DFT results

[SevenNet-l3i5 (machine-learned potential)] Ga₃NiAg₂La₃ (space group P6̄2m): mean atomic volume = 23.3 Å^3/atom
[r²SCAN] Bi₃Sc₅SbTe (space group Cm): mean atomic volume = 26.5 Å^3/atom